First-principles data

| Crystal | Symmetry | Method | Remark | Heat of formation [eV/atom] | measured |
|---|---|---|---|---|---|
| BiSb$_{3}$SeTe$_{5}$ | #44 | SevenNet-0 (machine-learned potential) | - | -0.07 | - |
| AsIn$_{6}$P$_{4}$Sb | #21 | DFT (LDA) | doubtful: it includes the strain energy of another functional's geometry | -0.17 | - |
| WO3 | Pbcn | DFT-HSE06 | - | -2.12 | WO3 (P21/c): formation enthalpy -201.45 kcal/mol (298 K, yellow form) |
| AgGaTe$_{2}$ | #160 | DFT-HSE06 | doubtful: it includes the strain energy of another functional's geometry | -0.29 | AgGaTe2 (I-42d): formation enthalpy -119.6 kJ/mol (298 K, EMF) |
| Cu$_{7}$Ga$_{2}$Zn$_{2}$ | #44 | MACE-MPA-0 (machine-learned potential) | - | -0.05 | - |
| CoFe$_{3}$Ti$_{6}$Zn$_{2}$ | #107 | DFT-r2SCAN | doubtful | -0.27 | - |
| CaTiS3 | I4/mcm | DFT-HSE06 | - | -1.65 | - |
| ScTi3 | Pmmn | GAM | doubtful: it includes the strain energy of another functional's geometry | 0.06 | - |